DFT results

| Crystal | Symmetry | Case | Theory | Remark | Ionization potential [eV] |
|---|---|---|---|---|---|
| FeS6F2 | P-1 | (001) surface, ending in S over S and S, from the bulk band edges | HSE06 hybrid DFT | - | 5.70 |
| Ca$_3$CrN$_3$ (calcium chromium nitride) | No. 63 | (001) surface plane, Ca$_3$CrN$_3$ termination above Ca$_3$CrN$_3$, from the bulk band edges | r2SCAN meta-GGA | - | 3.13 |
| AgSc(SO$_4$)$_2$ | No. 12 | (110) surface plane, O termination above S and O, from the bulk band edges | r2SCAN meta-GGA | - | 8.78 |
| w-boron nitride | No. 186 | (11$\bar{2}$0) surface plane, BN termination above BN, from the bulk band edges | r2SCAN meta-GGA | - | 6.70 |
| Ba$_2$HgS$_3$ (barium mercury sulfide) | No. 62 | (101) surface plane, Ba termination above S, S and S, from the bulk band edges | r2SCAN+rVV10 | - | 3.65 |
| Zn3BeO4 | Pmn21 | (100) surface, ending in O over 2 Zn, from the bulk band edges | r2SCAN meta-GGA | - | 6.14 |
| NbIrS$_4$ (niobium iridium sulfide) | No. 31 | (001) surface plane, S termination above S, S, S and Nb$_2$Ir$_2$, from the bulk band edges | HSE06 hybrid DFT | - | 6.39 |
| Sr2NdSbO6 | P21/c | (001) surface, ending in O over 2 Sr, from the bulk band edges | r2SCAN meta-GGA | 4f levels left out | 4.55 |
| Ba$_2$Sc$_2$O$_5$ (barium scandium oxide) | No. 15 | (10$\bar{1}$) surface plane, ScO termination above O, from the bulk band edges | HSE06 hybrid DFT | - | 6.15 |
| Ba$_2$VS$_4$ (barium vanadium sulfide) | No. 11 | (010) surface plane, half a layer of S termination above Ba$_2$VS$_2$ and 2 S, from the bulk band edges | HSE06 hybrid DFT | - | 5.35 |
| In6MoO12 | R-3 | (0001) surface, ending in 3 O over 3 O and 3 In, from the bulk band edges | HSE06 hybrid DFT | - | 8.00 |
| chalcopyrite BeSiN2 | I-42d | (102) surface, ending in BeSiN2 over BeSiN2, from the bulk band edges | r2SCAN meta-GGA | - | 7.15 |
| Ba$_2$BiIrO$_6$ (barium bismuth iridium oxide) | No. 2 | (110) surface plane, 2 O termination above BiIr, from the bulk band edges | r2SCAN meta-GGA | - | 4.62 |
| Y$_2$Cu(SO$_4$)$_2$(TeO$_3$)$_2$ | No. 2 | (001) surface plane, Y termination above O, from the bulk band edges | r2SCAN meta-GGA | - | 6.63 |
| K3H5P4O14 | C2/c | (100) surface, ending in half a plane of H over O, from the bulk band edges | HSE06 hybrid DFT | - | 8.73 |
| In$_4$As$_3$P | No. 25 | (100) surface plane, In$_2$As$_2$ termination above In$_2$AsP, from the bulk band edges | r2SCAN+rVV10 | - | 5.15 |